{"formula": "PtPdS4", "sg": "Fdd2", "xc": "r2SCAN meta-GGA", "mean interatomic distance between palladium and its 6 nearest neighbouring atoms [angstrom]": 2.524}
{"formula": "Pt4PdYb", "sg": "Cmmm", "xc": "r2SCAN meta-GGA", "mean interatomic distance between palladium and its 6 nearest neighbouring atoms [angstrom]": 2.663}
{"formula": "Ga3Mn3Pt2PdBa3", "sg": "Cm", "xc": "r2SCAN meta-GGA", "mean interatomic distance between palladium and its 6 nearest neighbouring atoms [angstrom]": 2.638, "mean interatomic distance between platinum and its 6 nearest neighbouring atoms [angstrom]": 2.634}
{"formula": "PdZnPu", "sg": "Imma", "xc": "DFT (PBEsol)", "mean interatomic distance between palladium and its 6 nearest neighbouring atoms [angstrom]": 2.694}